Calculated properties

DFT-PBE gives HgCdAsI (R3m) ((11-20) biaxial strain, ε = +1.5%) an average volume per atom of 36 Å³ per atom.